A free-standing 1.82 nm thick (100) film of Ta in Im-3m (11 atomic layers) was studied in DFT (r2SCAN) (remark: this method missed its lab check on elements' work functions), where its electron work function equals 3.77 eV.

Within RPBE + defect scattering theory, substitutional cobalt on the vanadium site ($\mathrm{Co_{V}}$) in hexagonal vanadium disilicide in P6$_{2}$22 (remark: not checked against measurements; only the initial slope, as a whole at.% may add far less) is found to have a direction-averaged residual resistivity per atomic percent in the dilute limit of 69.3 μΩ cm per at.%.

A Zn atom (bonded to 4 O at 1.86 to 2.19 Å) in amorphous oxide with a metal composition of In:Ga:Zn = 2:2:1 (defect-free, quenched sample 1) was studied in r2SCAN with semicore states (remark: such values missed their lab check; a learned potential made the glass), where its nuclear quadrupole coupling constant C_Q of ⁶⁷Zn equals 38.5 MHz.

Within r2SCAN+rVV10, a ferroelectric o-phase (Pca21) Hf$_{0.5}$Zr$_{0.5}$O$_{2}$ (001) layer between two grounded Au (111) contacts (8 cation planes thick, ordered alloy, fcc Au strained to fit the film, abrupt single-domain model, polarization counted from cubic fluorite) (remark: not checked against measurements; an electrode reconstructed) is found to have an out-of-plane electric field in the film (negative when opposite to the polarization) of -0.1 MV/cm.

Within r2SCAN+rVV10, an N atom (in C11H25HfN3; bonded to H, 2 C and Hf; donating an H bond to O; N-C 1.47 to 1.48 Å, N-Hf 2.31 Å) of reacted HfCp(NMe2)3 (turned into C11H25HfN3 (with H2 from the slab, on O)) on α-quartz SiO2(0001) with 9.7 geminal silanols per nm² (coverage 0.70 per nm²) (remark: other products may be lower) is found to have a r(N-H) of 1.05 angstrom, a r(H···O) as hydrogen-bond donor of 1.73 angstrom and a z − z(top heavy atom of the adsorbate-free surface) of 2.0 angstrom.

cubic AlCu$_{4}$ in P2$_{1}$3 (r2SCAN structure) was studied in r2SCAN + Boltzmann transport with a constant mean free path (remark: not checked against measurements), where its Δρ$_{⊥}$/ρ$_{0}$ (orbital, averaged over three axes, Bλ = 100 T·nm) equals 2.3 %, its Δρ$_{⊥}$/ρ$_{0}$ (orbital, averaged over three axes, Bλ = 1000 T·nm) equals 50 %, its longitudinal orbital MR (three-axis average, field × mean free path = 100 T nm) equals 1.0 % and its longitudinal orbital MR (three-axis average, field × mean free path = 1000 T nm) equals 17 %.

Within ωB97M-V//PBE0-D3(BJ), the gas-phase reaction CoCp(C2H4)2 + NH3 → Co(NH2)(C2H4)2 + CpH (remark: not checked against measurements; unsure, as CCSD(T) disagrees) is found to have a reaction enthalpy ΔH$_{r}$ at T = 298 K of 116.4 kJ/mol, a Δ$_{r}$G (298 K, 1 bar) of 98 kJ/mol, a Δ$_{r}$G (500 K, 1 bar) of 84 kJ/mol and a Δ$_{r}$G (700 K, 1 bar) of 71 kJ/mol.

An O atom (bonded to 3 In and 1 Zn; 3.30 Å from the defect) at an O vacancy holding two H (charge +2; as one H on metal and a hydroxyl; the missing O was bonded to 4 In; nearest metals In at 2.1 Å, In at 2.2 Å, In at 2.3 Å, In at 2.3 Å and In at 3.4 Å) in amorphous oxide with a metal composition of In:Ga:Zn = 10:1:1 was studied in LAK on r2SCAN geometries (remark: such values missed their lab check; a learned potential made the glass), where its C_Q(¹⁷O) equals 1.98 MHz.

Within DFT (r2SCAN), an O atom (bonded to 2 Ga and 1 Zn; 3.63 Å from the defect) at an O vacancy (charge 0; the missing O was bonded to 1 In and 2 Ga; nearest metals Ga at 1.5 Å, Ga at 1.6 Å, In at 2.7 Å, Zn at 3.3 Å and In at 3.5 Å) in amorphous oxide with a metal composition of In:Ga:Zn = 1:3:2 (remark: such values missed their lab check; a learned potential made the glass) is found to have a C_Q(¹⁷O) of 5.31 MHz and an electric-field-gradient (EFG) asymmetry η of 0.13.

Within r2SCAN+rVV10, NaCl-type Al$_{0.67}$Sc$_{0.33}$N with B substituting 12.5% of the cations (stress-free, one quasi-random Al26Sc16B6N48 cell) is found to have an effective coordination number (ECN) of Al of 5.4, a mean Al bond length of 2.044 angstrom, an effective coordination number (ECN) of Sc of 5.7, a mean Sc bond length of 2.170 angstrom, an effective coordination number (ECN) of B of 2.9 and a mean B bond length of 1.493 angstrom.

MoCl5 adsorbed on a full inhibitor layer of 1-hexyne (bound by BuCCH → C6H9* + ½ H2; 5.6 per nm²) on bare (100) face of TiN (1.78 nm² cell) was studied in optB88-vdW//r2SCAN+rVV10 (remark: not checked against measurements; it binds more strongly between the inhibitors; the adsorbed precursor is ionized, so this holds only at about one per cell), where its adsorption energy of the intact molecule, negative when bound equals -1.21 eV.

the elementary step *Si$_{3}$H$_{8}$ → *SiH$_{3}$SiH$_{2}$SiH$_{2}$ + *H on the Ni/Si-terminated (010) facet of NiSi in the cell setting with b < a < c was studied in harmonic transition-state theory on rev-vdW-DF2 (remark: this method missed its lab check on barriers; an adsorbate has partly split; the barrier may be too low, as DFT didn't follow the whole path), where its log10 k$_{fwd}$ (s⁻¹) at 200 °C equals 11.1, its log10 k$_{fwd}$ (s⁻¹) at 300 °C equals 11.6 and its log10 k$_{fwd}$ (s⁻¹) at 400 °C equals 11.9.

Within rev-vdW-DF2, the reaction CF2* → CF* + F* on Rh(211) is found to have a TS F···C distance (bond cleavage) of 1.85 angstrom, an absolute value of the transition-state imaginary frequency, frozen slab of 313 1/cm, a Bader charge on the adsorbate in the transition state (net) of -0.56 e and a ZPE correction to E$_{a}$,fwd of -0.04 eV.

Within rev-vdW-DF2//r2SCAN+rVV10, the reaction Hf(tfac)3* + Htfac(g) → Hf(tfac)4* + H* (on O) (tfac = trifluoroacetylacetonate) at a top Hf atom (originally bonded to 6 O) on m-HfO$_{2}$($\bar{1}$11), clean surface (1.31 nm² cell) (remark: not checked against measurements; a state may be metastable; crowded by its periodic images) is found to have a reaction energy of the ligand uptake step of -1.55 eV.

Within HSE06 band edges on the r2SCAN+rVV10 line-up, a shorted capacitor of tetragonal (P4mm) PbZr0.5Ti0.5O3 (001) between NbO2-ended SrNbO3(001) electrodes (17 cation planes thick, ending in PbO, ordered alloy, cubic perovskite SrNbO3 strained to fit the film, abrupt single-domain model) (remark: this method missed its lab check; sensitive to spin; carriers spilled into the film in r2SCAN+rVV10, so barriers and fields reflect a pinned band edge, not the interface) is found to have an electron Schottky barrier height with polarization pointing away from the interface of 0.38 eV, an E$_{C}$ − E$_{F}$ at the interface that the polarisation points towards of -0.09 eV, a Schottky barrier for holes Φ$_{Bp}$ (P away from the contact) of 3.16 eV and a hole Schottky barrier height with polarization pointing toward the interface of 3.63 eV.

Within r2SCAN+rVV10, tantalum cluster (n = 3) on a bare AlN(10$\bar{1}$0) substrate (unreacted with the surface) (remark: this method missed its lab check; the flat form isn't level) is found to have an energy of the heaped or upright form less the flat-lying form of 1.86 eV.